Compound & Space group & Case & Theory & Remark & Result \\
\hline
hydroxylated α-Al2O3(0001), with 15.3 bridging OH per nm² & - & band of the bend of CH bonded to two C and Hf (mixed with the C-C stretch of CH bonded to two C; C-C stretch of CH3 bonded to C; the 3rd highest in wavenumber of 8 such; one mode per cell) at the reacting site after the step O-H* + Hf(MeCp)2Me(OMe) → O-Hf(MeCp)2(OMe)* + CH4, 1.4 nm² cell & r²SCAN+rVV10 & such values missed their lab check in r2SCAN+rVV10; the product may have lower forms & harmonic vibrational wavenumber ν̃ 1221 cm^-1 \\
zinc-blende GaSb & F-43m & As on Ga's site, in the growth that favours it most, with chemical potentials relative to the elements of -0.46 eV for As and -0.42 eV for Ga & r²SCAN+rVV10 with HSE06 band edges & an unsure finite-size correction; not checked against measurements & defect formation energy at the valence band maximum (q = -1) 3.05 eV; defect formation energy at the valence band maximum (q = -2) 4.36 eV \\
amorphous Ga-Zn oxide (Ga:Zn = 1:2) & - & Zn atom (bonded to 4 O; 3.91 Å from the defect) at interstitial H (charge -1; as H on metal; nearest metals Zn at 1.6 Å, Zn at 1.7 Å, Zn at 2.0 Å, Zn at 2.7 Å and Zn at 3.4 Å) & HSE06 on r²SCAN geometries & such values missed their lab check; a learned potential made the glass; usually not the lowest form at this charge & ⁶⁷Zn quadrupolar coupling constant C_Q -19.0 MHz \\
bare Si(100), with buckled dimers (p(2×2)) & - & band of the Hf-N stretch of N bonded to two C and Hf (mixed with the rock of CH3 bonded to N; symmetric N-C stretch of CH3 bonded to N; the higher in wavenumber of 2 such; one mode per cell) at the reacting site after the step HfCp(NMe2)3 → Hf(C5H5)(NMe2)2* + NMe2*, 1.2 nm² cell & r²SCAN+rVV10 & the product may have lower forms & mean bond distance of the stretching bonds 2.020 Å; Cartesian IFC between the bonded atoms in the bond direction 17.5 eV/Å²; participation of the named motion in the band 42 % \\
the aqueous cleavage of the Si-Si bond of SiF3-SiH(SiH3)2 (a cluster model of silicon) by HF2⁻ & - & 3 further explicit waters, etchant at 1 mol/L, associative path & r²SCAN-D4/SMD//B3LYP-D4 & this method missed its lab check; in ωB97M-V/SMD it lies below a neighboring minimum, so is no barrier from that side & Gibbs free energy of the first transition state (Si-F bond formation and H transfer) relative to the separated reactants at 25 °C 20.6 kJ mol⁻¹ \\
amorphous In-Ga-Zn oxide (In:Ga:Zn = 1:1:2) & - & O atom (bonded to 1 In and 3 Zn; 2.98 Å from the defect) at an O vacancy holding two H (charge +2; as one H on metal and a hydroxyl; the missing O was bonded to 1 Ga and 2 Zn; nearest metals Ga at 1.9 Å, Zn at 2.0 Å, Zn at 2.5 Å, Ga at 3.3 Å and Zn at 3.4 Å) & r²SCAN & such values missed their lab check; a learned potential made the glass; the sign means little, as η is near 1 & C_Q(¹⁷O) -2.08 MHz; quadrupole asymmetry parameter η 0.92 \\
zinc-blende Si$_{0.5}$Ge$_{0.5}$ & - & vacancy-phosphorus pair (Va$_{\mathrm{Si}}$–P$_{\mathrm{Si}}$), alloy with ordered site occupancy, spin-only moment 2 μ_B at charge state -1, 1 μ_B at charge state -2 & r²SCAN & the same atoms are lower as another defect; the spin is unsure & ΔQ in the one-dimensional configuration coordinate diagram (-1/-2) 2.87 amu^½ Å; ΔR$_{max}$ between charge states -1 and -2 0.16 Å \\
Ni & Fm-3m, No. 225 & freestanding 0.48-nm-diameter nanowire oriented along the [100] direction, temperature 300 K, axial current flow, 6 atoms in the 1D unit cell & GGA-PBEsol & not checked against measurements & G$_{ball}$ (ΔE$_F$ = -0.2 eV) 3.94 G₀; G$_{ball}$ (ΔE$_F$ = -0.1 eV) 3.15 G₀; G$_{ball}$ (ΔE$_F$ = +0.1 eV) 4.23 G₀; G$_{ball}$ (ΔE$_F$ = +0.2 eV) 4.26 G₀ \\
a-InGaZnO (In:Ga:Zn = 1:1:4) & - & In atom (bonded to 5 O; 3.03 Å from the defect) at an O vacancy (charge +2; the missing O was bonded to 1 In and 2 Zn; nearest metals Zn at 1.9 Å, Zn at 2.2 Å, Zn at 2.6 Å, In at 3.0 Å and In at 3.4 Å) & HSE06 on r²SCAN geometries & such values missed their lab check, which had only other elements; a learned potential made the glass & QCC C_Q for In-115 217 MHz \\
hexagonal La2O3 & P-3m1 & Ge on La's site, net spin 0 μB at charge -1 and 1 μB at charge -2 & DD-r²SCAN & one charge is never the lowest (negative U); from an extrapolated curve; such values missed their lab check & reorganization energy in charge state -2, from the optimized geometry of charge state -1 2.16 eV \\
TaN & P-62m, No. 189 & brittle cleavage parallel to the (10-11) crystallographic plane, ε-type structure, 0.53 Å gap at the cleavage plane, N-terminated top and bottom & r²SCAN & r2SCAN probably overstates the clean faces' magnetism & cohesive stress at a rigid separation of 1.4 Å 16.2 GPa; cohesive stress at a rigid separation of 1.9 Å 7.15 GPa; cohesive stress at a rigid separation of 2.6 Å 2.67 GPa; cohesive stress at a rigid separation of 3.6 Å 0.69 GPa \\
amorphous oxide of In and Ga in the atomic ratio 3:1 & - & H atom (of a hydroxyl; nearest O at 1.004 and 1.60 Å; its O has In at 2.24 Å (which has 6 O), In at 2.28 Å (5 O), In at 2.33 Å (6 O)) at interstitial H (charge +1; as a hydroxyl; nearest metals In at 2.6 Å, In at 2.6 Å, In at 2.6 Å, In at 2.8 Å and In at 3.2 Å) & r²SCAN & such values missed their lab check, which had only other elements; a learned potential made the glass; includes a lasting rearrangement of the glass & ²H quadrupole coupling C_Q (eQV_zz/h) 0.181 MHz; quadrupole asymmetry parameter η 0.03 \\
gas-phase dissociative electron attachment e⁻ + ZrH(NHMe)3 → ZrH(NHMe)2⁻ + NHMe & - & - & CCSD(T)//ωB97X-D3(BJ) & not checked against measurements & minimum energy thermochemically required for the reaction at 0 K 3.80 eV \\
amorphous oxide of In and Zn in the atomic ratio 1:1 & - & In atom (bonded to 6 O; 3.84 Å from the defect) at an O vacancy with one H 2.2 Å away (charge -1; as H on metal; the missing O was bonded to 2 In and 1 Zn; the metals nearest to the vacant site are Zn at 1.7 Å, In at 1.7 Å, In at 1.9 Å, Zn at 3.1 Å and Zn at 3.5 Å) & LAK on r²SCAN geometries & such values missed their lab check, which had only other elements; a learned potential made the glass; it may ionize in a larger cell; metals trap two of the electrons, and in HSE06 such forms are almost never as stable as charge +1 & QCC C_Q for In-115 -188 MHz \\
reaction Ir(MeCp)(cod)* → Ir(cod)* + (MeCp)* on Ir(211) precovered with 7.7 O per nm² & - & 1.82 nm² cell, cod: 1,5-cyclooctadiene & harmonic transition-state theory on RPBE//rev-vdW-DF2 & may be too fast, as any rise to the separated fragments isn't counted & log₁₀ of the reaction probability per gas-surface collision at 300 °C, without blocking by the layer -24.1 \\
glassy Ga$_2$O$_3$ & - & O atom (bonded to 3 Ga; 3.78 Å from the defect) at an O vacancy with one H 2.9 Å away (charge -1; as H on metal; the missing O was bonded to 3 Ga; the metals nearest to the vacant site are Ga at 1.3 Å, Ga at 1.6 Å, Ga at 2.6 Å, Ga at 3.5 Å and Ga at 3.5 Å) & LAK on r²SCAN geometries & such values missed their lab check; a learned potential made the glass; metals trap two of the electrons & C_Q(¹⁷O) 4.62 MHz \\